Computed values

Q: What does r²SCAN+rVV10 give for Ca5Sn3H (space group I4/mcm)?
A: The net magnetic moment μ is 0.06 μB per atom.

Task: estimate the r²SCAN result for CaThPd6 (space group Fm-3m).
Answer: net magnetic moment μ 0.00 μB per atom

Task: estimate the r²SCAN+D4 result for C4HNBr3 (space group P-1).
Answer: net magnetic moment μ 0.00 μB per atom

Q: What does r²SCAN give for LiNiIn2 (space group Fm-3m)?
A: The net magnetic moment μ is 0.00 μB per atom.

Task: estimate the r²SCAN result for BaTbCuO2(BO3) (space group P4bm) (remark: 4f moments left out).
Answer: net magnetic moment μ 0.00 μB per atom

Q: What does GGA-PBE give for Ba3Hf4O11 (space group Cmmm)?
A: The net magnetic moment μ is 0.00 μB per atom.

Task: estimate the r²SCAN result for Hf2VCo4NiB2 (space group P4/mbm).
Answer: net magnetic moment μ 0.43 μB per atom

Task: estimate the r²SCAN result for iridium disulfide (space group Fd-3m).
Answer: net magnetic moment μ 0.00 μB per atom

Q: What does r²SCAN give for Ti3Cu (space group Pm-3m)?
A: The net magnetic moment μ is 0.35 μB per atom.

Q: What does r²SCAN+U give for Cs3Co2O5 (space group P21)?
A: The net magnetic moment μ is 0.00 μB per atom.

Q: What does r²SCAN+rVV10 give for Cs2BeCrCl6 (space group P-1)?
A: The net magnetic moment μ is 0.00 μB per atom.

Task: estimate the GGA-PBEsol result for V4Ru2N (space group Fd-3m).
Answer: net magnetic moment μ 0.00 μB per atom